DFT results

crystal & space group & case & method & remark & result \\
\hline
Mn3Fe9Co & P1, #1 & (12-2) surface plane & r2SCAN meta-GGA & - & DFT-r2SCAN COOH adsorption energy -1.82 eV; DFT-r2SCAN HCOO adsorption energy -2.49 eV; r2SCAN adsorption energy difference (COOH minus HCOO) 0.66 eV \\
Co3Ga2Ge & Pmma & (001) surface, slab: large & r2SCAN meta-GGA & - & DFT-r2SCAN COOH adsorption energy -0.95 eV; DFT-r2SCAN HCOO adsorption energy -1.55 eV; r2SCAN adsorption energy difference (COOH minus HCOO) 0.6 eV \\
AgSe & Cmcm, #63 & (100) surface plane, slab: large & r2SCAN meta-GGA & - & DFT-r2SCAN COOH adsorption energy -0.43 eV; DFT-r2SCAN HCOO adsorption energy -0.09 eV; r2SCAN adsorption energy difference (COOH minus HCOO) -0.34 eV \\
Ag5Ga4Te9 & C2, #5 & (100) surface plane, slab: large & r2SCAN meta-GGA & - & DFT-r2SCAN COOH adsorption energy -0.42 eV; DFT-r2SCAN HCOO adsorption energy -0.94 eV; r2SCAN adsorption energy difference (COOH minus HCOO) 0.52 eV \\
CsAg2Se2 & I4/mmm, #139 & slab: large & r2SCAN meta-GGA & −0.96 eV on another face & DFT-r2SCAN COOH adsorption energy -1.30 eV \\
MnFe3AuN4 & R3m & (0001) surface, slab: large & r2SCAN meta-GGA & - & DFT-r2SCAN COOH adsorption energy -1.56 eV; DFT-r2SCAN HCOO adsorption energy -0.72 eV; r2SCAN adsorption energy difference (COOH minus HCOO) -0.84 eV \\
Cu2FeS3 & Imm2, #44 & (100) surface plane, slab: large & r2SCAN meta-GGA & - & DFT-r2SCAN COOH adsorption energy -0.83 eV; DFT-r2SCAN HCOO adsorption energy -0.45 eV; r2SCAN adsorption energy difference (COOH minus HCOO) -0.38 eV \\
Rb4Fe16GeAsTe14 & Cm, #8 & (001) surface plane, slab: large & r2SCAN meta-GGA & - & DFT-r2SCAN COOH adsorption energy -0.65 eV; DFT-r2SCAN HCOO adsorption energy -0.95 eV; r2SCAN adsorption energy difference (COOH minus HCOO) 0.3 eV \\
Sr2Ag7Se6 & P-31m, #162 & (11-21) surface plane, slab: large & r2SCAN meta-GGA & - & DFT-r2SCAN COOH adsorption energy -1.23 eV; DFT-r2SCAN HCOO adsorption energy -2.03 eV; r2SCAN adsorption energy difference (COOH minus HCOO) 0.8 eV \\
NiPSe & Pbcn, #60 & (100) surface plane & r2SCAN meta-GGA & - & DFT-r2SCAN COOH adsorption energy 0.35 eV; DFT-r2SCAN HCOO adsorption energy -0.04 eV; r2SCAN adsorption energy difference (COOH minus HCOO) 0.38 eV \\
TiAs2 & I4/mcm & (101) surface, slab: large & r2SCAN meta-GGA & - & DFT-r2SCAN COOH adsorption energy -0.90 eV; DFT-r2SCAN HCOO adsorption energy -1.39 eV; r2SCAN adsorption energy difference (COOH minus HCOO) 0.49 eV \\
Ag3Ga2Te5 & C2, #5 & (001) surface plane, slab: large & r2SCAN meta-GGA & - & DFT-r2SCAN COOH adsorption energy 0.04 eV; DFT-r2SCAN HCOO adsorption energy 0.01 eV; r2SCAN adsorption energy difference (COOH minus HCOO) 0.03 eV \\